Simulation summary

Q: What does r²SCAN give for a Σ5(210) GB in Mo?
A: The grain boundary excess volume is 0.272 Å and the RA is 0.848 fΩ m².

Q: What does r2SCAN (our DFT code) give for an oxygen adlayer on a Nb(110) slab at -2% strain with the second metal layer replaced by Ir?
A: The energy of adsorption of additional oxygen from 1/2 up to 1 monolayer coverage is -4.16 eV.

Q: What does LDA (CP2K, on a learned potential's structure) give for a Σ19(331) boundary in copper with oxygen occupying interstitial position 1?
A: The RA is 0.763 fΩ m².

Task: estimate the BEEF-vdW (VASP, free layers: 2, k points: 12, layers: 4) result for an O adlayer on a monolayer Rh film on Os(0001) under an imposed strain of -0.7%.
Answer: adsorption energy of oxygen at a coverage of 1/4 ML -1.72 eV and E_ads(O) from 1/4 to 1/2 ML -1.18 eV

Task: estimate the r2SCAN (CP2K, on a learned potential's structure, mesh ang: 28, transmission mesh ang: 130) result for a (202̄1) GB in Ru with S and O interstitials at sites 1 and 3 respectively.
Answer: RA 0.884 fΩ m²

Q: What does r2SCAN (our DFT code, on a learned potential's structure) give for a Σ13(510) grain boundary in Mo with O in hole 1?
A: The RA is 0.93 fΩ m².

Task: estimate the HSE06 (our DFT code, on a learned potential's structure, coarse mesh) result for a Σ3(111) grain boundary in Mo with S at interstitial sites 1 and 3.
Answer: ΔE_seg per defect -2.49 eV

Task: estimate the the mean of r2SCAN and BEEF-vdW result for atomic oxygen on an Al monolayer on Rh/Al(111).
Answer: adsorption energy of oxygen at a coverage of 1/4 ML -4.44 eV, work function change at 1/4 ML 0.27 eV and energy to exchange the top two layers with adsorbed oxygen 2.3 eV atom⁻¹

Task: estimate the BEEF-vdW (VASP) result for O₂ on 1/4 ML O/Pt(111) under +2% lattice strain.
Answer: E_act (O₂ diss.) 0.12 eV, energy of dissociative adsorption of O₂ -1.19 eV and φ of the starting surface before O₂ is added 6.08 eV

Task: estimate the r2SCAN (our DFT code, unrelaxed) result for P substituting for Si in plane 1 (site 1, 4 Si neighbors) at the a-Ti₀.₃₃Si₀.₆₇/Si interface, sample 3.
Answer: dopant segregation energy referenced to the bulk -0.41 eV and Φ_Bn shift -0.381 eV

Task: estimate the r2SCAN (VASP) result for the monolayer Ru/Re(0001) surface with oxygen adsorbed from 14 L of O₂ at 200 K.
Answer: adsorption energy of the last-adsorbed oxygen atoms -2.40 eV and average E_ads of O -2.68 eV

Task: estimate the r²SCAN result for P_Si on the film side of the a-Ti₀.₆₂(Si,Ge)0.38/Si₀.₅Ge₀.₅ interface (sample 1, site 3, coordination: 5 Ti + 2 Ge).
Answer: V_doped − V_undoped 1.66 Å^3, residual energy (dopant removed) 0.00098 eV and absolute residual volume change after dopant removal 0.090 Å^3

Task: estimate the r2SCAN (our DFT code, on a learned potential's structure, mesh ang: 32, transmission mesh ang: 180) result for the Mo Σ5(310) GB (3× cell) with C_i (site 1) + S_Mo (loose site) + S_Mo (tight site).
Answer: RA 1.133 fΩ m²

Q: What does r2SCAN (VASP, relaxed, arrangements: 3, test path: True) give for B migration along the O–Si⁴⁺–O path in a-SiO₂ containing an oxygen vacancy (around site 126, Si–O–Si angles 162° and 131°)?
A: The migration barrier height ΔE_m is 2.45 eV.

Task: estimate the CCSD(T) at the basis limit result for the oxidative addition of the H₃Si–SiH₃ bond to SiHCl.
Answer: insertion activation energy ΔE‡ 22.90 kJ/mol, energy of reaction -186.19 kJ/mol and singlet-triplet energy difference of the attacking reactant 148.18 kJ/mol

Q: What does r²SCAN give for a Σ3 (110) twist boundary in copper?
A: The E_GB is 0.822 J m-2, the grain boundary excess volume is 0.125 Å and the RA is 0.117 fΩ m².

Task: estimate the r2SCAN (our DFT code, on a learned potential's structure, cutoff ev: 650, mesh ang: 32) result for a (10-11) grain boundary in Ru with O in hole 1, in a 2-fold cell.
Answer: ΔE_seg per defect -0.73 eV

Q: What does HSE06 give for silicon diffusion via Si⁰-Si²⁺-O at the model A SiO₂/Si(001) interface (entry 9, Si-Si bond length 2.36 Å, Si-O-Si bond angle 138°)?
A: The form. energy w.r.t. the atom in c-Si is 4.61 eV, the reaction energy of the hop is -1.79 eV and the migration barrier height ΔE_m is 0 eV.

Q: What does r2SCAN (our DFT code) give for a Σ17(223) grain boundary in Co with N at interstitial site 1?
A: The RA is 0.914 fΩ m².

Q: What does LDA (VASP, on a learned potential's structure, mesh ang: 32) give for a Σ9(221) copper bicrystal with a substitutional sulfur impurity at the small-volume boundary site?
A: The ΔE_seg per defect is -0.56 eV.

Task: estimate the the mean of r2SCAN and BEEF-vdW result for the monolayer Pt/Ru(0001) surface with oxygen adsorbed from 1000 L of O₂ at 250 K.
Answer: adsorption energy of the last-adsorbed oxygen atoms -0.37 eV and average E_ads of O -0.31 eV

Q: What does r2SCAN (VASP, unrelaxed) give for the S-on-Si defect in atomic layer 3 (site 1, next to 4 Si atoms) of the Si/amorphous Ti₀.₅₀Si₀.₅₀ junction, wide sample 7?
A: The dopant segregation energy referenced to the bulk is -1.14 eV and the Φ_Bn shift is -0.432 eV.

Q: What does HSE06 (CP2K, on relaxed structures, auxiliary basis: admm-tzp, mesh: 1) give for P diffusion via the O–Si⁴⁺–(CH₂)_O path at the Si(111)/SiO₂ interface (model A, site 36, ∠Si–O–Si = 159°, 132°)?
A: The reaction energy of the hop is 0.02 eV.

Q: What does r2SCAN (our DFT code, on VASP's structure) give for B for Si in plane 5 (site 2, with 4 Si as neighbours) at a contact of amorphous Ti0.50Si0.50 on Si, sample 10?
A: The dopant segregation energy referenced to the bulk is -0.32 eV and the Φ_Bn shift is 1.095 eV.

Q: What does HSE06 (VASP) give for a -4.5%-strained cobalt (0001) surface with adsorbed O atoms?
A: The adsorption energy of oxygen at a coverage of 1/4 ML is -2.86 eV, the E_ads(O) from 1/4 to 1/2 ML is -0.33 eV and the work function change at 1/4 ML is 0.38 eV.

Task: estimate the r²SCAN result for a Σ5(210) grain boundary in Ir with P in hole 1 and B in hole 2, in a 2-fold cell.
Answer: ΔE_seg per defect -1.70 eV, E_GB -0.0300 J m-2, grain boundary excess volume 0.757 Å and RA 0.689 fΩ m²

Q: What does r2SCAN (our DFT code, unrelaxed) give for C_Si at the a-Ti₀.₅₀Si₀.₅₀/Si contact (sample 14, plane 2, site 4, neighbours: 3 Ti, 3 Si)?
A: The dopant segregation energy referenced to the bulk is 0.16 eV and the Φ_Bn shift is -0.019 eV.

Task: estimate the HSE06+SOC result for substitutional C on Si site 2 (2 Ti, 2 Ge and 1 Si neighbors) in plane 1 of the amorphous Ti₀.₅₀(Si,Ge)0.50/Si₀.₅Ge₀.₅ interface (sample 13).
Answer: dopant segregation energy referenced to the bulk -1.03 eV and Φ_Bn shift 0.158 eV

Q: What does HSE06+SOC give for B for Si in plane 4 (site 1, with 4 Si as neighbours) at a contact of amorphous Ni0.50Si0.50 on Si, sample 4?
A: The dopant segregation energy referenced to the bulk is -0.22 eV and the Φ_Bn shift is 0.634 eV.

Task: estimate the r2SCAN (our DFT code, on VASP's structure) result for Sb substituting for Si in plane 4 (site 1, 4 Si neighbors) at the a-Mo₀.₃₃Si₀.₆₇/Si interface, sample 2.
Answer: dopant segregation energy referenced to the bulk -0.5 eV and Φ_Bn shift -0.747 eV

Q: What does r2SCAN (VASP, on a learned potential's structure, coarse mesh) give for the W Σ3(112) GB with interstitial H (site 3) and substitutional P (small-volume site)?
A: The ΔE_seg per defect is -0.48 eV and the E_GB is -0.43 J m-2.

Q: What does r2SCAN (VASP, relaxed, k points: 4, spin orbit: False) give for Sn for Si in plane 4 (site 1, with 4 Si as neighbours) at a contact of amorphous Mo0.33Si0.67 on Si, sample 3?
A: The dopant segregation energy referenced to the bulk is 0.3 eV, the Φ_Bn shift is -0.08 eV and the V_doped − V_undoped is 6.61 Å^3.